DFT results

| formula | space group | case | theory | remark | result |
|---|---|---|---|---|---|
| Al$_{3}$Ni$_{2}$ | P$\bar{3}$m1 | substrate-free layer, 0.76 nm thick, parallel to the (10$\bar{1}$0) plane, 7 atomic layers, Al-terminated on both sides, T = 300 K, transport along [0001] | RPBE on rescaled r²SCAN geometries | not checked against measurements | ballistic-limit G/W 3.31 G₀/nm; ballistic conductance normalised to cross-sectional area 0.331 ×10¹⁵ S/m²; bulk-normalized ballistic conductance per area 0.736; conductivity relative to bulk at the same constant relaxation time 0.598 |
| Al$_{2}$Cu | I4/mcm | substrate-free layer, 1.1 nm thick, parallel to the (100) plane, atomic layers: 11, termination: Al on both faces, as-cut spacing to next Al layer: 1.09 Å, adsorbate: ordered O on top face, coverage: 3.5 atoms/nm², temperature: 300 K, transport direction: [010] | r2SCAN | not checked against measurements; partly reconstructed from the ideal cut | ballistic-limit G/W 6.60 G₀/nm; ballistic conductance normalised to cross-sectional area 0.465 ×10¹⁵ S/m²; bulk-normalized ballistic conductance per area 0.501; conductivity relative to bulk at the same constant relaxation time 0.342; ballistic conductance ratio G/G$_{clean}$ (same crystallographic direction) 0.567 |
| AlOs | Pm$\bar{3}$m | substrate-free layer, 0.21 nm thick, parallel to the (110) plane, 1-atomic-layer slab, [001] transport direction, 300 K | r2SCAN | not checked against measurements; the relaxation wasn't fully converged; magnetic here, unlike the bulk, perhaps spuriously | ballistic-limit G/W (chemical potential shift Δμ = -0.2 eV) 4.48 G₀/nm; ballistic-limit G/W (chemical potential shift Δμ = -0.1 eV) 4.03 G₀/nm; ballistic-limit G/W (chemical potential shift Δμ = +0.1 eV) 3.12 G₀/nm; ballistic-limit G/W (chemical potential shift Δμ = +0.2 eV) 3.06 G₀/nm |